{"compound": "1T-HfS2", "space_group": "P-3m1", "system": "Sc on Hf's site", "method": "hybrid DFT (HSE06)", "transition level above valence band (0/-1) [eV]": 0.03, "transition level below conduction band (0/-1) [eV]": 1.83}
{"compound": "Nb₃S₅", "space_group": "P1", "system": "(1-13) face, outermost layer 3 S (out of 5 S), subsurface 5 Nb and, on the other side, outermost layer 2 S (out of 5 S), subsurface NbS₅", "method": "DFT (r2SCAN)", "mean surface energy [J/m²]": 1.13, "mean tensile surface stress averaged over directions [N/m]": 0.6}
{"compound": "K₂GeAs₂", "space_group": "Ibam", "system": "missing Ge atom", "method": "hybrid DFT (HSE06)", "transition level above valence band (+2/+1) [eV]": 0.16, "transition level below conduction band (+2/+1) [eV]": 1.41, "transition level above valence band (+1/0) [eV]": 0.43, "transition level below conduction band (+1/0) [eV]": 1.15}
{"compound": "CuTe₂I", "space_group": "P2₁/c", "system": "(001) face, outermost layer I, subsurface 2 Te, from the bulk band edges", "method": "hybrid DFT (HSE06)", "electron affinity [eV]": 4.29}
{"compound": "Cu₂(OH)₃Cl", "space_group": "P2₁/m", "system": "(20-1) face, outermost layer 2 O, subsurface H, from the bulk band edges", "method": "r2SCAN+rVV10", "ionization potential [eV]": 6.05}
{"compound": "Sr₃Al₂SnSi", "space_group": "Immm", "system": "substitutionally disordered alloy", "method": "DFT (r2SCAN)", "energy of formation [eV per atom]": -0.54}
{"compound": "CdGeAsP", "space_group": "Cc", "system": "Li-on-Cd substitution", "method": "hybrid DFT (HSE06)", "transition level above valence band (0/-1) [eV]": 0.01, "transition level below conduction band (0/-1) [eV]": 1.01}
{"compound": "Ca2Fe2Ge2C", "space_group": "C2/m", "system": "(100) surface, ending in half a plane of Ca over C and, on the other side, ending in half a plane of Ca over Ge", "method": "DFT (r2SCAN)", "mean surface energy [J/m²]": 1.47, "mean tensile surface stress averaged over directions [N/m]": 0.5}